Within DFT-HSE06, a (10-10) film of CoAuSn4 (about 8 Å thick ({211} on the underlying cubic axes), with Bi for the outermost Sn) is found to have a theoretical band-gap energy of 0.00 eV.
The (11-20) surface of LaYZn2In2 (P-3m1) (7.0 Å film) was studied in AM05, where its theoretical band-gap energy equals 0.00 eV.
K4Pt2TeSe3 (Cm) was studied in PBE0, where its theoretical band-gap energy equals 2.56 eV.
Within DFT (LDA), the (11-20) surface plane of BeZn₂SeTe₂ (P3m1) (6.1 Å film) is found to have a theoretical band-gap energy of 2.00 eV.
Within rVV10+SOC, the (110) surface plane of TiAuAl (I4mm) (8.3 Å film) is found to have a theoretical band-gap energy of 0.00 eV.
Within PBEsol+DMFT, La4Ni4Ge2AsP (Imm2) is found to have a theoretical band-gap energy of 0.00 eV.
Within HSE03, a slab model of the (11-20) surface of HfZrBiSb (about 10 Å thick, with Pb for the outermost Bi) is found to have a theoretical band-gap energy of 0.00 eV.
The (001) surface plane of BaH₄O₂Br₂ (C2/c) (11.4 Å film) was studied in DFT-HSE06, where its theoretical band-gap energy equals 5.58 eV.
The (100) surface plane of W₂RuPt (I4/mmm) (3.9 Å film) was studied in DFT-HSE06, where its theoretical band-gap energy equals 0.00 eV.
The (010) surface plane of V₂Se₃ (P2₁/m) (11.4 Å film) was studied in v2-sregTM, where its theoretical band-gap energy equals 0.00 eV.
ZrTiSi4 (Pmma) was studied in DFT-PBEsol, where its theoretical band-gap energy equals 0.00 eV.
An atomically thin sheet of Mn₂NiO₈ (P-3) (3 layers) was studied in DFT-HSE06, where its theoretical band-gap energy equals 1.98 eV.
A slab model of the (100) surface of TaAsO₅ (about 10 Å thick (on the ordered crystal's own axes), with S for the outermost O) was studied in DFT-PBEsol, where its theoretical band-gap energy equals 1.33 eV.
Within DFT-HSE06, Fe3CoN4 (P-43m) is found to have a theoretical band-gap energy of 0.00 eV.
Within DFT-PBEsol, a slab model of the (001) surface of HfGe (about 10 Å thick, with Ni for the outermost Ge) is found to have a theoretical band-gap energy of 0.00 eV.
Within vdW-DF3-opt2, Li8SrCaBi4 (P2/m) is found to have a theoretical band-gap energy of 0.48 eV.
The (100) surface of Pd7Au3 (C2/m) (14.0 Å film) was studied in DFT-PBEsol, where its theoretical band-gap energy equals 0.00 eV.
The (110) surface plane of Sr₂Ru₃O₈ (C2/m) (10.8 Å film) was studied in DFT-HSE06, where its theoretical band-gap energy equals 1.69 eV.
Within DFT-HSE06, Ir2Pd3 (R-3m) is found to have a theoretical band-gap energy of 0.00 eV.
Within r²SCAN+rVV10, the (001) surface of WCr (Imma) (17.0 Å film) is found to have a theoretical band-gap energy of 0.00 eV.
Within HISS, the (010) surface plane of SrSbO₂Cl (P2₁/m) (12.5 Å film) is found to have a theoretical band-gap energy of 4.73 eV.
Within DFT-r2SCAN, the (10-10) surface plane of Sc₂Pd₃Al (P-3m1) (7.8 Å film) is found to have a theoretical band-gap energy of 0.00 eV.
Within DFT-HSE06, a slab model of the (100) surface of Pd₂ZnIn₂ (about 10 Å thick (on the ordered crystal's own axes), with Mg for the outermost In) is found to have a theoretical band-gap energy of 0.00 eV.
Within DFT-HSE06, the (11-20) surface of Ba3SnN (P63/mmc) (11.3 Å film) is found to have a theoretical band-gap energy of 0.00 eV.